{"formula": "TiW2NbCo8", "sg": "R3m", "xc": "LDA", "remark": "doubtful: it includes the strain energy of another functional's geometry", "formation enthalpy [eV/atom]": -0.2}
{"formula": "LiLaO2", "sg": "P4/mmm", "xc": "HSE06@PBE", "theoretical Eg (direct) [eV]": 2.601}
{"formula": "ZrMoSe8", "sg": "P422", "xc": "PBE", "atomic volume [Å3/atom]": 23}
{"formula": "Sr2RuNbO6", "sg": "P4/mmm", "case": "(001) biaxial strain, ε = -1.5%", "xc": "PBE", "atomic volume [Å3/atom]": 13}
{"formula": "PtMg2", "sg": "Fm-3m", "xc": "rSCAN", "theoretical E_gap [eV]": 0.0}
{"formula": "SnPbSe2", "sg": "R-3m", "xc": "PBEsol", "remark": "without LO-TO splitting", "highest Γ-point phonon frequency [cm⁻¹]": 142}
{"formula": "ZrTe2", "sg": "P-3m1", "xc": "optB88-vdW", "lowest ω_opt(Γ) (< 0 if imaginary) [cm⁻¹]": 100.0}
{"formula": "Mg7S4Se3", "sg": "R3m", "xc": "PBEsol", "mass density [g cm⁻³]": 2.643, "average nearest-neighbor distance [Å]": 2.476, "unit cell dimension a [Å]": 4.091, "unit-cell parameter c [Å]": 69.60, "average nearest-neighbor distance at the 4-coordinate Mg site [Å]": 2.500}
{"formula": "In3GaSb4", "sg": "P-43m", "xc": "LDA", "remark": "doubtful", "lowest ω_opt(Γ) (< 0 if imaginary) [cm⁻¹]": 41.17}
{"formula": "W2Re2SSe7", "sg": "Pm", "case": "ε_[100] = +1.2%, uniaxial", "xc": "r2SCAN+D3(BJ)", "longest S–neighbour distance in the first coordination sphere [Å]": 2.398, "mean transverse strain ε_trans [%]": -0.256}
{"formula": "AlGaO3", "sg": "R32", "xc": "LDA", "remark": "doubtful", "hole effective mass (harmonic mean over directions) [m₀]": 1.483}
{"formula": "trigonal GST147", "experiment": "formation enthalpy -135.32 kJ/mol (layered tetradymite-like, 298 K, silver-saturated, extrapolated from 455-505 K, EMF of galvanic cells)", "xc": "rev-vdW-DF2", "formation enthalpy [eV/atom]": -0.1}
{"formula": "VOBr", "case": "sheet", "xc": "PBEsol", "DOS within ~0.2 eV of EF [states/eV per atom]": 0.784, "spin polarization near EF [%]": 99.68, "largest on-site spin moment [Bohr magnetons]": 1.855}
{"formula": "WAlN2", "sg": "P3m1", "case": "(0001) biaxial strain, ε = +1.5%", "xc": "r2SCAN", "DOS within ~0.2 eV of EF [states/eV per atom]": 0.690, "Fermi-surface average of vF [10⁵ m/s]": 2.322}
{"formula": "MgCoF4", "sg": "Cmmm", "xc": "mBJ", "net spin moment [μB/atom]": 0.5}
{"formula": "WMo2VSe8", "sg": "Pm", "xc": "optB88-vdW", "remark": "doubtful: it includes the strain energy of another functional's geometry", "formation enthalpy [eV/atom]": -0.6}
{"formula": "GaAlAsSb", "sg": "Pmm2", "xc": "LDA", "remark": "without LO-TO splitting", "highest Γ-point phonon frequency [cm⁻¹]": 352}
{"formula": "zirconium oxide sulfide", "sg": "P-4m2", "xc": "PBEsol", "conduction-band effective mass [m₀]": 1.13}
{"formula": "Eu3La4Pd3", "sg": "P63mc", "xc": "PBE+U", "atomic volume [Å3/atom]": 32}
{"formula": "elemental manganese", "sg": "Fm-3m", "experiment": "Mn (complex cubic, I-43m): transverse speed of sound 3332 m/s (polycrystal); Mn (phase not stated): Debye temperature 410 K (calorimetric, low temperature)", "xc": "PBEsol", "C44 [GPa]": 196.2, "transverse sound velocity vt of the polycrystalline aggregate [km s⁻¹]": 4.031, "θD from the mean sound velocity [K]": 615.0}
{"formula": "Sb2SSeTe", "sg": "R3m", "case": "(0001) biaxial strain, ε = -0.75%", "xc": "PBE0", "remark": "doubtful: the step to a band edge, which was taken from another method's bands, may not hold here", "theoretical E_gap [eV]": 0.9}
{"formula": "Sr2ZrIrO6", "sg": "P4/mmm", "xc": "SCAN", "remark": "doubtful", "net spin moment [μB/atom]": 0.1}
{"formula": "TiTe2", "case": "sheet", "xc": "revPBE", "DOS within ~0.2 eV of EF [states/eV per atom]": 0.463}
{"formula": "In5Al3N8", "sg": "C2/m", "case": "+0.5% biaxial strain in the (010) plane", "xc": "r2SCAN", "atomic volume [Å3/atom]": 11}
{"formula": "MgZnSi2O6", "sg": "R3", "xc": "r2SCAN", "theoretical E_gap [eV]": 5.4}
{"formula": "RbAgI2", "sg": "P-3m1", "case": "pressurized to 2 GPa", "xc": "r2SCAN", "atomic volume [Å3/atom]": 35}
{"formula": "Ge2SSe3", "sg": "C2", "case": "ε_[001] = -1.6%, uniaxial", "xc": "r2SCAN", "theoretical E_gap [eV]": 2.1}
{"formula": "Co2Al5", "sg": "P63/mmc", "case": "(0001) biaxial strain, ε = +2.4%", "xc": "PBEsol", "relative change in the (0001) interplanar spacing [%]": -1.121}
{"formula": "LuSi2NbO8", "sg": "I-4m2", "xc": "PBE", "hole effective mass (harmonic mean over directions) [m₀]": 3.537, "polycrystalline shear modulus in the Voigt-Reuss-Hill approximation [GPa]": 94.56, "isotropic Young's modulus in the Voigt–Reuss–Hill (VRH) scheme [GPa]": 244.5, "C11 [GPa]": 365.1, "C12 [GPa]": 54.35}
{"formula": "Cu4SnN4", "sg": "P-43m", "xc": "PBEsol", "DOS within ~0.2 eV of EF [states/eV per atom]": 0.711}
{"formula": "sanmartinite (zinc tungsten oxide)", "xc": "HSE06@PBE", "theoretical Eg (direct) [eV]": 4.674}
{"formula": "GeBi2Sb2Te7", "sg": "P-3m1", "xc": "LDA", "atomic volume [Å3/atom]": 31}